First-principles data

DFT-PBEsol run on a 6-atom Ta cluster on monolayer 1T-HfS2, lowest form found, unreacted with the surface (remark: the same calculation in r2SCAN+rVV10 missed its lab check; rests on an intact structure that is metastable against reacting with the surface) finished: Eb = [n E_adatom/slab − E_cluster/slab − (n − 1) E_slab]/n = 0.60 eV, formation energy per atom with respect to bulk metal = 1.98 eV, cluster binding energy per atom with respect to atoms in vacuum (> 0 if bound) = 6.95 eV, energy cost of dividing into two surface-bound clusters with 4 and 2 atoms = 3.86 eV
RPBE run on Zr3Al (Pm-3m, No. 221), interstitial C atom (remark: not checked against measurements) finished: E_f − E_f,min for C sites, Zr-rich limit bounded by zero native defect formation energy = 0.00 eV, E_f − E_f,min for C sites, Al-rich limit bounded by zero native defect formation energy = 0.00 eV, defect formation energy relative to the lowest-energy C site, with chemical potentials halfway between their extremes = 0.00 eV
rev-vdW-DF2 run on a 5-layer stack of BN in Ab Ba Ac Ba Ab stacking, sites lettered from the bottom, anions in capitals (remark: not checked against measurements) finished: VBM energy with the top-side vacuum level set to zero = -6.038 eV, CBM energy referenced to the top-surface vacuum level = -1.760 eV
DFT (r2SCAN) run on amorphous In-Zn oxide (In:Zn = 1:5), Zn atom (neighbours O at 1.91, 1.96 and 2.00 Å; H at 1.70 Å; nearest metal Zn at 2.84 Å; 1.7 Å from the defect) at an O vacancy holding two H (charge +2; as one H on metal and a hydroxyl; the missing O was bonded to 1 In and 3 Zn; nearest metals Zn at 1.9 Å, Zn at 2.2 Å, In at 2.3 Å, Zn at 2.8 Å and Zn at 3.1 Å) (remark: such values missed their lab check; a learned potential made the glass; the sign means little, as η is near 1) finished: ⁶⁷Zn quadrupole coupling C_Q (eQV_zz/h) = 12.2 MHz, quadrupole asymmetry parameter η = 0.88
r2SCAN+rVV10 run on a free-standing (101) film of 5 cation layers cut from tetragonal (P42/nmc) ZrO2, indexed on a 3.6 × 3.6 × 5.2 Å cell, with 1 × (3 O replaced by 2 N) on each face per 45 Å² cell (remark: not checked against measurements; it may have no barrier to the lower form; only metastable) finished: out-of-plane distance between metal-ion layers 1 and 2, numbered from the termination with the higher vacuum level = 2.925 angstrom, out-of-plane distance between metal-ion layers 2 and 3, numbered from the termination with the higher vacuum level = 3.017 angstrom, out-of-plane distance between metal-ion layers 3 and 4, numbered from the termination with the higher vacuum level = 3.034 angstrom, out-of-plane distance between metal-ion layers 4 and 5, numbered from the termination with the higher vacuum level = 2.880 angstrom
r2SCAN+rVV10 run on Ce-alloyed polar Pca2₁ Hf0.5Zr0.5O2 with Ce on 6.25% of cation sites, (111)-oriented film, ε = 0% (biaxial), one Hf15Zr15Ce2O64 special quasirandom structure, monodomain, x1 along the long cell axis, x3 along P referenced to fluorite finished: clamped-ion e33 = 0.64 C m⁻², relaxed-ion minus clamped-ion piezoelectric constant e33 = -2.20 C m⁻², C33 (clamped-ion) = 430 GPa
harmonic transition-state theory on rev-vdW-DF2 run on Sc(C2H4)Br2* → ScBr2* + C2H4* on Al/Sc-terminated Al3Sc(111) (remark: this method missed its lab check on barriers) finished: log10(kf/s⁻¹) at 200 °C = 8.8, log10(kf/s⁻¹) at 300 °C = 9.8, log10(kf/s⁻¹) at 400 °C = 10.5, common logarithm of the rate constant of the back reaction in s⁻¹ per site, at 300 °C and unit coverages = 10.2
r2SCAN+rVV10 run on bare InN(11-20) surface, reaction GaCl(g) → GaCl* (adsorption of a growth species), periodic surface cell, 1.40 nm² (remark: not checked against measurements) finished: reaction energy for adsorption (negative if exothermic) = -2.44 eV
transition-state theory on r2SCAN+rVV10 with PBEsol's prefactor run on Mo/Ir(110) (single adatom) (remark: this method missed its lab check on barriers; the program warned about an electronic state; the slab's magnetism may be an artefact; the prefactor is assumed, and may be tenfold off) finished: adatom-surface atom exchange rate per path at 25 °C = 0.0015 s⁻¹, adatom-surface atom exchange rate per path at 100 °C = 1.6 s⁻¹, adatom-surface atom exchange rate per path at 250 °C = 4400 s⁻¹, adatom-surface atom exchange rate per path at 400 °C = 360000 s⁻¹
PBE0-D3(BJ)//ωB97X-D3(BJ) run on the gas-phase dissociative ionization e⁻ + FeF2(CO)2 → FeF(CO)2⁺ + F + 2 e⁻ (remark: not checked against measurements) finished: minimum energy thermochemically required for the reaction at 0 K = 12.06 eV
DFT (r2SCAN) run on Nb (niobium metal) (Im-3m, No. 229), isolated [111] nanowire with a diameter of 0.57 nm, made, 4 atoms/cell, 300 K, I ∥ wire axis (remark: not checked against measurements; magnetic here, unlike the bulk, perhaps spuriously) finished: ballistic conductance at E − EF = -0.2 eV = 3.83 G₀, ballistic conductance at E − EF = -0.1 eV = 3.51 G₀, ballistic conductance at E − EF = +0.1 eV = 4.27 G₀, ballistic conductance at E − EF = +0.2 eV = 5.13 G₀
ωB97M-V//ωB97X-D3(BJ) run on reaction OsO2(g) + e⁻ → OsO⁺(g) + O⁻(g) + e⁻ (remark: not checked against measurements; a ground state's spin is unsure) finished: minimum energy thermochemically required for the reaction at 0 K = 13.77 eV